Simulation summary

| Crystal | Case | Theory | Remark | Result |
|---|---|---|---|---|
| amorphous TiO2 | point defect H(i), averaged over sites | HSE | this method missed its lab check; a learned potential made the glass; only 5 of 12 sites gave a value | vertical CTL (0 → +1) vs. VBM 2.41 eV; vertical CTL (0 → +1) depth from the CBM 1.82 eV |
| amorphous Al2O3 | point defect P(Al), averaged over sites | HSE | this method missed its lab check; a learned potential made the glass; often inside a band | vertical CTL (0 → +1) vs. VBM 0.20 eV; vertical CTL (0 → +1) depth from the CBM 5.26 eV |
| amorphous SrTiO3 | point defect Nb(Ti), averaged over sites | HSE | this method missed its lab check; a learned potential made the glass; only 2 of 6 sites gave a value | vertical CTL (-1 → 0) vs. VBM 3.28 eV; vertical CTL (-1 → 0) depth from the CBM 1.62 eV |
| amorphous La2O3 | point defect Ru(La), averaged over sites | HSE | this method missed its lab check; a learned potential made the glass | vertical CTL (-1 → 0) vs. VBM 1.90 eV; vertical CTL (-1 → 0) depth from the CBM 2.89 eV |
| amorphous Hf2Si2O5N2 | N on O's site, mean over sites | HSE | this method missed its lab check in oxides; a learned potential made the glass; only 2 of 6 sites gave a value | vertical CTL (-1 → 0) vs. VBM 0.43 eV; vertical CTL (-1 → 0) depth from the CBM 3.86 eV |
| amorphous Si2N2O | point defect Br(N), averaged over sites | HSE | this method missed its lab check in oxides; a learned potential made the glass; only 1 of 6 sites gave a value | vertical CTL (+2 → +1) vs. VBM 4.18 eV; vertical CTL (+2 → +1) depth from the CBM 0.44 eV; vertical CTL (+1 → +2) vs. VBM -0.93 eV; vertical CTL (+1 → +2) depth from the CBM 5.55 eV; vertical CTL (+1 → 0) vs. VBM 2.74 eV; vertical CTL (+1 → 0) depth from the CBM 1.88 eV |
| amorphous ZnSnO3 | Ti on Sn's site, mean over sites | HSE | this method missed its lab check; a learned potential made the glass | vertical CTL (+1 → 0) vs. VBM 2.02 eV; vertical CTL (+1 → 0) depth from the CBM 0.49 eV |
| amorphous HfSiO4 | point defect Ge(Hf), averaged over sites | HSE | this method missed its lab check; a learned potential made the glass; only 3 of 6 sites gave a value | vertical CTL (0 → -1) vs. VBM 6.03 eV; vertical CTL (0 → -1) depth from the CBM -0.07 eV |
| amorphous SiN1.333 | point defect S(Si), averaged over sites | HSE | this method missed its lab check in oxides; a learned potential made the glass; only 3 of 6 sites gave a value | vertical CTL (+2 → +1) vs. VBM 3.26 eV; vertical CTL (+2 → +1) depth from the CBM 0.90 eV |
| amorphous ZrSiO4 | point defect N(O), averaged over sites | HSE | this method missed its lab check; a learned potential made the glass | vertical CTL (0 → +1) vs. VBM 0.09 eV; vertical CTL (0 → +1) depth from the CBM 5.42 eV; vertical CTL (0 → -1) vs. VBM 3.66 eV; vertical CTL (0 → -1) depth from the CBM 1.91 eV; vertical CTL (-1 → 0) vs. VBM 0.83 eV; vertical CTL (-1 → 0) depth from the CBM 4.74 eV |
| amorphous ZrO2 | point defect Na(i), averaged over sites | HSE | this method missed its lab check; a learned potential made the glass; only 1 of 6 sites gave a value | vertical CTL (0 → +1) vs. VBM 3.85 eV; vertical CTL (0 → +1) depth from the CBM 1.29 eV |